Task: estimate the r²SCAN+D3(BJ) result for Nb3C2As (P6_3/mmc, #194).
Answer: E_form -0.7 eV/atom